r²SCAN+rVV10 gives the reaction Si-C + HCl → Si-Cl + H-C of one molecule with one Si-C bond in amorphous SiCN:H dielectric whose H atomic fraction is 39% (represented by Si36N22C28H54) (at one 1.91 Å bond picked as typical, with the attacked Si bonded to 1 N and 3 C, and the leaving C to 4 Si at angles of 99°, 102° and 108° to the bond, in the product) (remark: the glass is a bond-switching model; the molecule splits at another bond first) a Bader charge on the attacked Si atom of 2.84 e, a Bader charge of the leaving carbon of -2.09 e, a net atomic charge of the molecule's Cl from Bader analysis of -0.77 e and a Bader charge q(H) of the transferred atom of 0.01 e.

r²SCAN+rVV10 gives the reaction Si-OH + H2 → Si-H + H2O of one molecule with one Si-OH bond in amorphous SiO2 with one OH group to six Si (modelled as Si36O75H6) (at one 1.61 Å bond picked as typical, with the attacked Si bonded to 4 O, and the leaving O to 1 H and 1 Si at an angle of 127° to the bond, before the molecule comes) (remark: the glass is a bond-switching model) a Bader charge on the attacked Si atom of 3.26 e and a Bader charge of the leaving oxygen of -1.48 e.

r²SCAN+rVV10 predicts that the reaction Si-O + H2O → Si-OH + H-O of one molecule with one Si-O bond in amorphous Si2N2O (at one 1.63 Å bond picked for a low transition state, with the attacked Si bonded to 3 O and 1 N, and the leaving O to 2 Si at an angle of 122° to the bond, at the transition state) (remark: a learned potential made the glass; the attacked bond doesn't fully break) has a Bader charge on the attacked Si atom of 3.21 e, a Bader charge of the leaving oxygen of -1.56 e, a net atomic charge of the molecule's O from Bader analysis of -1.40 e and a Bader charge q(H) of the transferred atom of 0.65 e.

r²SCAN+rVV10 gives the reaction Si-O + H2O → Si-OH + H-O of one molecule with one Si-O bond in SiO2 with an amorphous structure (at one 1.61 Å bond picked for a low transition state, with the attacked Si bonded to 4 O, and the leaving O to 2 Si at an angle of 132° to the bond, at the transition state) (remark: a learned potential made the glass; a higher saddle may lie on the way) a Bader charge on the attacked Si atom of 3.26 e, a Bader charge of the leaving oxygen of -1.55 e, a net atomic charge of the molecule's O from Bader analysis of -1.41 e and a Bader charge q(H) of the transferred atom of 0.66 e.

r²SCAN+rVV10 predicts that the reaction Si-CH3 + HCl → Si-Cl + CH4 of one molecule with one Si-CH3 bond in hydrogenated amorphous SiC with 42 atomic percent hydrogen (simulated as Si40C44H60) (at one 1.89 Å bond picked as typical, with the attacked Si bonded to 3 C and 1 Si, and the leaving C to 3 H and 1 Si at angles of 107°, 107° and 119° to the bond, at the transition state) (remark: the glass is a bond-switching model; the highest of 2 saddles) has a Bader charge on the attacked Si atom of 1.75 e, a Bader charge of the leaving carbon of -0.13 e, a net atomic charge of the molecule's Cl from Bader analysis of -0.74 e and a Bader charge q(H) of the transferred atom of -0.08 e.

r²SCAN+rVV10 gives the reaction Si-CH3 + HBr → Si-Br + CH4 of one molecule with one Si-CH3 bond in organosilicate glass (SiCOH) with two methyl groups to three Si (modelled as Si27C18O45H54) (at one 1.84 Å bond picked as typical, with the attacked Si bonded to 3 O and 1 C, and the leaving C to 3 H and 1 Si at angles of 110°, 112° and 112° to the bond, in the product) (remark: the glass is a bond-switching model) a Bader charge on the attacked Si atom of 3.14 e and a net atomic charge of the molecule's Br from Bader analysis of -0.70 e.

r²SCAN+rVV10 gives the reaction Si-O + H2O → Si-OH + H-O of one molecule with one Si-O bond in silicon oxycarbide (amorphous, 9 at% C, 0 at% H, model formula Si42C10O64) (at one 1.63 Å bond picked as typical, with the attacked Si bonded to 4 O, and the leaving O to 2 Si at an angle of 134° to the bond, with the molecule beside it, before it reacts) (remark: the glass is a bond-switching model) a Bader charge on the attacked Si atom of 3.26 e, a Bader charge of the leaving oxygen of -1.64 e, a net atomic charge of the molecule's O from Bader analysis of -1.28 e and a Bader charge q(H) of the transferred atom of 0.65 e.

r²SCAN+rVV10 predicts that the reaction Si-O + NH3 → Si-NH2 + H-O of one molecule with one Si-O bond in Si30C10O55H30 model of organosilicate glass (SiCOH) with a methyl-to-silicon ratio of 1:3 (at one 1.63 Å bond picked for a low product, with the attacked Si bonded to 3 O and 1 C, and the leaving O to 2 Si at an angle of 151° to the bond, at the transition state) (remark: the glass is a bond-switching model) has a Bader charge on the attacked Si atom of 3.10 e, a Bader charge of the leaving oxygen of -1.55 e, a net atomic charge of the molecule's N from Bader analysis of -1.53 e and a Bader charge q(H) of the transferred atom of 0.57 e.